HSE06 predicts that a zinc-for-niobium substitution in A15 Nb3Ge (Pm-3n, cubic) (1 in 24) has a N(E) within ~0.4 eV of EF of 0.676 states/eV per atom.
PBEsol predicts that PdW15 (R-3m, rhombohedral) (far pair) has a N(E) within ~0.4 eV of EF of 0.589 states/eV per atom.
r2SCAN+SOC gives Sr5Au2Ga (Fmmm, orthorhombic) a N(E) within ~0.4 eV of EF of 0.739 states/eV per atom.
HSE12s gives a calcium-for-tin substitution in RuSn2 (I4/mcm, tetragonal) (1 in 16) a N(E) within ~0.4 eV of EF of 0.469 states/eV per atom.
AM05 gives Ni2Au3CuSn6 (P-3m1, trigonal) a N(E) within ~0.4 eV of EF of 0.400 states/eV per atom.
r2SCAN predicts that Hf3TaRu4 (P4/mmm, tetragonal) has a N(E) within ~0.4 eV of EF of 0.563 states/eV per atom.
WC gives Ti2TaGe2 (P4/mbm, tetragonal) a N(E) within ~0.4 eV of EF of 0.507 states/eV per atom.
r2SCAN+SOC predicts that a magnesium-for-silver substitution (4-fold site) in BaAg2BiP (P4/nmm, tetragonal) (1 in 16) has a N(E) within ~0.4 eV of EF of 0.218 states/eV per atom.
HSE06+D3(BJ) predicts that Ta2PdSe6 (C2/m, monoclinic) has a N(E) within ~0.4 eV of EF of 0.112 states/eV per atom.
r2SCAN+D3(BJ) predicts that S substituting for Cl in BaBi4O6Cl2 (I4/mmm) (1 in 4) has a N(E) within ~0.4 eV of EF of 0.333 states/eV per atom.
r2SCAN gives an iridium-for-cobalt substitution in Co2NiGa3 (P4/mmm, tetragonal) (1 in 8) a N(E) within ~0.4 eV of EF of 0.468 states/eV per atom.
r2SCAN gives As substituting for Ge in BaRh3Ge2 (Imma) (1 in 12) a N(E) within ~0.4 eV of EF of 0.362 states/eV per atom.
PBEsol gives a hafnium-for-zirconium substitution in Zr6PtIn (Pm-3, cubic) (1 in 24) a N(E) within ~0.4 eV of EF of 1.026 states/eV per atom.
r2SCAN predicts that a platinum-for-palladium substitution (site 2 of 4) in MnFePd2Ni4 (Pm, monoclinic) (25% Pt) has a N(E) within ~0.4 eV of EF of 0.511 states/eV per atom, a spin polarization near EF of -44.52 %, a net μ_spin per cell of 20.98 μ_B and a largest local spin magnetic moment μ_spin of 3.901 μ_B.
PBEsol gives IrPt3Si4 (Pm, monoclinic) a N(E) within ~0.4 eV of EF of 0.221 states/eV per atom.
HSE06 predicts that Co2P (P-62m) has a N(E) within ~0.4 eV of EF of 0.196 states/eV per atom, a spin polarization near EF of 17.97 % and a largest local spin magnetic moment μ_spin of 1.803 μ_B.
r2SCAN predicts that VTiCN (R3m) has a N(E) within ~0.4 eV of EF of 0.497 states/eV per atom.
HSE06+D3(BJ) gives an arsenic-for-sulfur substitution (site 2 of 3) in HfSnS3Te (P3m1, trigonal) (1 in 12) a N(E) within ~0.4 eV of EF of 0.149 states/eV per atom.
LDA gives Pd2Au7 (P-31m, trigonal) a N(E) within ~0.4 eV of EF of 0.373 states/eV per atom.
BEEF-vdW predicts that Cu substituting for Pt (next to 2 Mo, 6 Ni and 4 Pt) in MoPt6Ni5 (Cmmm) (1 in 18) has a N(E) within ~0.4 eV of EF of 1.163 states/eV per atom, a spin polarization near EF of -22.82 % and a largest local spin magnetic moment μ_spin of 0.499 μ_B.
r2SCAN gives Cu substituting for Nb in A15 Nb3Sn (Pm-3n) (1 in 24) a N(E) within ~0.4 eV of EF of 0.906 states/eV per atom.
HSE06 predicts that a gallium-for-indium substitution (site 2 of 3) in Cu4In3Sn (Pmm2, orthorhombic) (1 in 12) has a N(E) within ~0.4 eV of EF of 0.255 states/eV per atom.
optB86b-vdW predicts that Mg3Au2In (Pmc21, orthorhombic) has a N(E) within ~0.4 eV of EF of 0.297 states/eV per atom.
PBEsol gives a chromium-for-silicon substitution in cubic V3Si (1 in 8) a N(E) within ~0.4 eV of EF of 1.145 states/eV per atom.